SrSbAsO6 [P312] by DD-PBE0 → calculated direct gap Eg,dir 6.484 eV
BeZn4S5 [I-4m2], +2.4% biaxial strain in (001), no Poisson relaxation by HISS → calculated direct gap Eg,dir 4.108 eV, E_strain 11.78 meV/atom, mean in-plane stress σ∥ (positive = tensile) 4.058 GPa
SrZnOS [P6_3mc], lattice fixed to that of BaZnOS by DSH → calculated direct gap Eg,dir 4.070 eV
HgTl2PbCl4 [C2/m], -3% biaxial strain in (100), no Poisson relaxation by HSE06 → calculated direct gap Eg,dir 2.970 eV